First-principles data

Q: What does optB88-vdW//rev-vdW-DF2 give for the reaction SiH3Cl* → SiH3* + Cl* on Si-terminated NbSi2(10-12) precovered with 7.8 CH3 per nm² (1.53 nm² cell) (remark: the same calculation in rev-vdW-DF2 missed its lab check on clean surfaces' barriers; the barrier may be too high, as the path starts above the reactants' lowest state; the surface itself rearranges; the layer rearranges into a higher form than its reference, and a lower one may exist; may include a further rebuilding of the surface; the barrier may be too low, as DFT didn't follow the whole path)?
A: The ETS − E(gas-phase reactant) is 0.62 eV and the TS energy shift, covered minus clean surface, gas-referenced is 1.19 eV.

Task: estimate the RPBE//rev-vdW-DF2 result for the reaction Ru(dmbd)(CO)3* → Ru(dmbd)(CO)2* + CO* on Ru(0001) precovered with 7.5 CO per nm² (1.59 nm² cell, dmbd: 2,3-dimethylbutadiene).
Answer: ETS − E(gas-phase reactant) 0.80 eV and TS energy shift, covered minus clean surface, gas-referenced 1.75 eV

Q: What does r²SCAN+rVV10//rev-vdW-DF2 give for SiCl4(ads) → SiCl3(ads) + Cl(ads) on Si-terminated TaSi2(10-12) at an Cl precoverage of 7.9 nm⁻² (1.53 nm² of surface per periodic cell) (remark: the same calculation in rev-vdW-DF2 missed its lab check on clean surfaces' barriers; the layer has a lower arrangement that the search missed; the barrier may be too high, as the path starts above the reactants' lowest state; the surface itself rearranges; counts from the reactant's rearranged layer; the top may be too high, as its layer is in a higher form than the reactant's; may include a further rebuilding of the surface; DFT didn't follow the whole path)?
A: The ETS − E(gas-phase reactant) is 2.11 eV and the TS energy shift, covered minus clean surface, gas-referenced is 1.96 eV.

Task: estimate the rev-vdW-DF2 result for the reaction AlH3(N(CH3)3)* → AlH3* + N(CH3)3* on Ir(111) precovered with 1.9 hfac per nm² (1.61 nm² cell, hfac: hexafluoroacetylacetonate) (remark: this method missed its lab check on clean surfaces' barriers; the barrier may be too high, as the path starts above the reactants' lowest state; only an estimate, as no saddle converged; further bonds break past the saddle).
Answer: ETS − E(gas-phase reactant) -2.56 eV

Task: estimate the RPBE//rev-vdW-DF2 result for the reaction Si2H6* → SiH3SiH2* + H* on Ru/Si-terminated CsCl-type RuSi(110) precovered with 3.1 PF3 per nm² (0.97 nm² cell).
Answer: ETS − E(gas-phase reactant) 0.09 eV and TS energy shift, covered minus clean surface, gas-referenced 1.29 eV

Q: What does RPBE//rev-vdW-DF2 give for the splitting of surface-bound NiCl2 into surface-bound NiCl and Cl on the Al/Ni-terminated (110) face of NiAl already carrying 5.3 C2H5 adsorbates per square nanometer (0.94 nm² of surface per periodic cell) (remark: the layer has a lower arrangement that the search missed; the saddle has no imaginary mode on a rigid slab; counts from the reactant's rearranged layer; the top may be too high, as its layer is in a higher form than the reactant's)?
A: The ETS − E(gas-phase reactant) is -0.33 eV and the TS energy shift, covered minus clean surface, gas-referenced is 1.30 eV.

Q: What does RPBE//rev-vdW-DF2 give for the elementary step Al(C2H5)3* → Al(C2H5)2* + C2H5* on Al3Sc(111) (Al/Sc termination) precovered with 6.9 Br per nm² (1.16 nm² of surface per periodic cell)?
A: The ETS − E(gas-phase reactant) is 1.49 eV.

Q: What does optB88-vdW//rev-vdW-DF2 give for CH3CH2I* dissociation to CH3CHI* + H* on O/Mo(110) with 10.7 O atoms/nm² (1.12 nm² of surface per periodic cell) (remark: the same calculation in rev-vdW-DF2 missed its lab check on clean surfaces' barriers; the layer has a lower arrangement that the search missed; the layer rearranges into a higher form than its reference, and a lower one may exist; any barrier to entering the layer is left out; further bonds break past the saddle)?
A: The ETS − E(gas-phase reactant) is 0.02 eV.

Q: What does optB88-vdW//rev-vdW-DF2 give for N2H4* → 2 NH2* on CH2CHCH2-precovered Rh(211) (2.8 CH2CHCH2/nm²) (1.07 nm² of surface per periodic cell) (remark: the same calculation in rev-vdW-DF2 missed its lab check on clean surfaces' barriers; any barrier to entering the layer is left out)?
A: The ETS − E(gas-phase reactant) is -0.88 eV.

Task: estimate the rev-vdW-DF2 result for the reaction Ti(CH3)Cl3* → Ti(CH2)Cl3* + H* on Si-terminated C54-TiSi2(111) precovered with 17.6 H per nm² (1.36 nm² cell) (remark: this method missed its lab check on clean surfaces' barriers; the layer has a lower arrangement that the search missed; the surface itself rearranges; the layer rearranges into a higher form than its reference, and a lower one may exist; the search may have missed a lower arrangement of the layer; may include a further rebuilding of the surface).
Answer: ETS − E(gas-phase reactant) 0.74 eV

Task: estimate the optB88-vdW//rev-vdW-DF2 result for the reaction AlH2(EtCp)* → AlH(EtCp)* + H* on Al-terminated Ni2Al3(10-11) (remark: the same calculation in rev-vdW-DF2 missed its lab check).
Answer: ETS − E(gas-phase reactant) -2.11 eV

Q: What does RPBE//rev-vdW-DF2 give for the reaction Ru(dmbd)(CO)3* → Ru(dmbd)(CO)2* + CO* on Al-terminated RuAl(100) precovered with 4.3 C2H5 per nm² (1.61 nm² cell, dmbd: 2,3-dimethylbutadiene) (remark: the saddle has no imaginary mode on a rigid slab)?
A: The ETS − E(gas-phase reactant) is 3.54 eV.

Q: What does r²SCAN+rVV10//rev-vdW-DF2 give for SiH3Cl(ads) → SiH3(ads) + Cl(ads) on Si-terminated tetragonal WSi2(112), CO-precovered at 9.6 nm⁻² (1.24 nm² of surface per periodic cell) (remark: the same calculation in rev-vdW-DF2 missed its lab check on clean surfaces' barriers; the layer has a lower arrangement that the search missed; the surface itself rearranges; counts from the reactant's rearranged layer; the top may be too high, as its layer is in a higher form than the reactant's; the search may have missed a lower arrangement of the layer; may include a further rebuilding of the surface; the layer is metastable)?
A: The ETS − E(gas-phase reactant) is 0.91 eV.

Task: estimate the optB88-vdW//rev-vdW-DF2 result for the reaction AlH3(N(CH3)3)* → AlH2(N(CH3)3)* + H* on Al-terminated Al3Ta(110) precovered with 5.7 I per nm² (1.4 nm² of surface per periodic cell) (remark: the same calculation in rev-vdW-DF2 missed its lab check on clean surfaces' barriers; the layer rearranges into a higher form than its reference, and a lower one may exist; any barrier to entering the layer is left out).
Answer: ETS − E(gas-phase reactant) -1.34 eV

Task: estimate the optB88-vdW//rev-vdW-DF2 result for the reaction SiH3Cl* → SiH3* + Cl* on Ni/Si-terminated NiSi(111) precovered with 1.9 Me-amd per nm² (1.54 nm² cell, Me-amd: N,N'-dimethylacetamidinate) (remark: the same calculation in rev-vdW-DF2 missed its lab check on clean surfaces' barriers; the saddle has no imaginary mode on a rigid slab; the layer rearranges into a higher form than its reference, and a lower one may exist; the search may have missed a lower arrangement of the layer; a lower path, on which other bonds change too, may exist; the barrier may be too low, as DFT didn't follow the whole path; getting through the layer probably has a higher barrier).
Answer: ETS − E(gas-phase reactant) -0.03 eV

Task: estimate the RPBE//rev-vdW-DF2 result for Mo(CO)6* → Mo(CO)5* + CO* on silicon-terminated tetragonal MoSi2(112) with 6.1 preadsorbed Cl/nm² (1.65 nm² of surface per periodic cell) (remark: the surface itself rearranges; the search may have missed a lower arrangement of the layer; may include a further rebuilding of the surface).
Answer: ETS − E(gas-phase reactant) 2.00 eV

Task: estimate the optB88-vdW//rev-vdW-DF2 result for the reaction AlH3(N(CH3)3)* → AlH3* + N(CH3)3* on Al/Rh-terminated RhAl(110) precovered with 15.8 Rh per nm² (1.01 nm² of surface per periodic cell) (remark: the same calculation in rev-vdW-DF2 missed its lab check on clean surfaces' barriers; only an estimate, as no saddle converged).
Answer: ETS − E(gas-phase reactant) -1.81 eV

Q: What does r²SCAN+rVV10//rev-vdW-DF2 give for the reaction Si3H8* → SiH3SiHSiH3* + H* on Ni-terminated δ-Ni2Si(100) (axes b < a < c) precovered with 5.7 CO per nm² (1.05 nm² cell) (remark: the same calculation in rev-vdW-DF2 missed its lab check on clean surfaces' barriers)?
A: The ETS − E(gas-phase reactant) is -1.21 eV and the TS energy shift, covered minus clean surface, gas-referenced is 2.21 eV.

Q: What does optB88-vdW//rev-vdW-DF2 give for Al(CH3)2Cl* → Al(CH3)2* + Cl* on F-precovered Al/Ir-terminated IrAl(110) (9.8 F/nm²) (1.02 nm² of surface per periodic cell) (remark: the same calculation in rev-vdW-DF2 missed its lab check on clean surfaces' barriers; the layer has a lower arrangement that the search missed; the saddle has no imaginary mode on a rigid slab; the surface itself rearranges; the layer rearranges into a higher form than its reference, and a lower one may exist; the search may have missed a lower arrangement of the layer; may include a further rebuilding of the surface)?
A: The ETS − E(gas-phase reactant) is -2.39 eV.

Q: What does r²SCAN+rVV10//rev-vdW-DF2 give for dissociation of adsorbed SiH3CH3 into adsorbed CH3 and SiH3 on Co/Si-terminated CoSi(100) with 0.6 1,4-diisopropyl-1,4-diazabutadiene (iPr-dad) per nm² already adsorbed (1.56 nm² cell, iPr-dad: 1,4-diisopropyl-1,4-diazabutadiene) (remark: the same calculation in rev-vdW-DF2 missed its lab check on clean surfaces' barriers; the barrier may be too high, as the path starts above the reactants' lowest state; the slab's lower magnetic state isn't used)?
A: The ETS − E(gas-phase reactant) is -0.03 eV.

Task: estimate the RPBE//rev-vdW-DF2 result for the reaction Cu(hfac)(vtms)* → Cu(vtms)* + hfac* on Al-terminated θ-CuAl2(001) precovered with 1.6 hfac per nm² (1.83 nm² cell, hfac: hexafluoroacetylacetonate, vtms: vinyltrimethylsilane, SiC5H12) (remark: the layer rearranges into a higher form than its reference, and a lower one may exist).
Answer: ETS − E(gas-phase reactant) 1.32 eV

Q: What does optB88-vdW//rev-vdW-DF2 give for dissociation of adsorbed Si3H8 into SiH3SiH2SiH2* and H* on Si-terminated NiSi2(111) bearing 5.2 CH2CHCH2 per nm² (1.15 nm² of surface per periodic cell) (remark: the same calculation in rev-vdW-DF2 missed its lab check on clean surfaces' barriers; the layer has a lower arrangement that the search missed; the surface itself rearranges; the search may have missed a lower arrangement of the layer; the barrier may be too low, as DFT didn't follow the whole path)?
A: The ETS − E(gas-phase reactant) is 1.45 eV.

Task: estimate the RPBE//rev-vdW-DF2 result for SiCl3CH3(ads) → CH3(ads) + SiCl3(ads) on mixed-terminated (Co/Si) CoSi2(110) (remark: a lower path, on which other bonds change too, may exist).
Answer: ETS − E(gas-phase reactant) 2.37 eV

Task: estimate the optB88-vdW//rev-vdW-DF2 result for the reaction O2* → 2 O* on Si-terminated Mo3Si(110) precovered with 17.0 O per nm² (1.35 nm² of surface per periodic cell) (remark: the same calculation in rev-vdW-DF2 missed its lab check on clean surfaces' barriers; the layer has a lower arrangement that the search missed; the surface itself rearranges; counts from the reactant's rearranged layer; the search may have missed a lower arrangement of the layer; may include a further rebuilding of the surface; any barrier to entering the layer is left out).
Answer: ETS − E(gas-phase reactant) -2.64 eV

Q: What does RPBE//rev-vdW-DF2 give for the reaction Co(CO)3(NO)* → Co(CO)2(NO)* + CO* on Al/Co-terminated CoAl(110) precovered with 2.2 CH3CH(CH2)CH3 per nm² (0.91 nm² cell) (remark: any barrier to entering the layer is left out; the saddle is mainly another motion than the bond's breaking; the top lies below the separated reactants or products)?
A: The ETS − E(gas-phase reactant) is -0.77 eV.